Simulation summary

crystal  symmetry  case  theory  result
CaSbS2I  C2/m, #12  -  r2SCAN+rVV10  calculated least direct gap 1.46 eV
spinel LiTi2O4  Fd-3m, #227  double counting: fixed, bands: r2scan, kelvin: 600  r2SCAN+DMFT at 600 K with a fixed double counting  magnetic ions' share of the states at the poorer edge of the gap by DMFT, taken as 0 if there is no gap or a wide band sets it 0.00 %